layered hexagonal GaN alloyed with Ca and Ta (25% and 12.5% of the cation sublattice, respectively), flat layers imposed, no applied stress, one SQS realization with cell contents Ga30Ca12Ta6N48 / r²SCAN+rVV10 / mean Ga charge state from Bader partitioning, positive for electron loss: 1.64 e / mean Ta charge state from Bader partitioning, positive for electron loss: 2.51 e / mean Ca charge state from Bader partitioning, positive for electron loss: 1.43 e / mean N charge state from Bader partitioning, positive for electron loss: -1.69 e
polar orthorhombic (Pca21) Hf0.5Zr0.5O2 with Ga on 6.25% of the cation sites and compensating vacancies on 1.56% of the O sites, (001) film at -3% biaxial strain, one quasi-random Hf15Zr15Ga2O63 cell / r²SCAN+rVV10 / mean Ga charge state from Bader partitioning, positive for electron loss: 2.03 e / mean Hf charge state from Bader partitioning, positive for electron loss: 2.72 e / mean Zr charge state from Bader partitioning, positive for electron loss: 2.68 e / mean O charge state from Bader partitioning, positive for electron loss: -1.35 e
monoclinic (P21/c) Hf0.5Zr0.5O2 with Ga on 12.5% of the cation sites and compensating vacancies on 3.12% of the O sites, clamped to the polar phase's (001) plane at 0% biaxial strain, in its own lowest orientation, one quasi-random Hf14Zr14Ga4O62 cell / r²SCAN+rVV10 / mean Ga charge state from Bader partitioning, positive for electron loss: 2.01 e / mean Hf charge state from Bader partitioning, positive for electron loss: 2.72 e / mean Zr charge state from Bader partitioning, positive for electron loss: 2.67 e / mean O charge state from Bader partitioning, positive for electron loss: -1.35 e
Sc-doped layered hexagonal GaN (50% of cation sites, layers held flat), epitaxially strained to the (0001) plane of the wurtzite phase at +1% biaxial strain, single Ga24Sc24N48 SQS / r²SCAN+rVV10 / mean Ga charge state from Bader partitioning, positive for electron loss: 1.67 e / mean Sc charge state from Bader partitioning, positive for electron loss: 1.88 e / mean N charge state from Bader partitioning, positive for electron loss: -1.77 e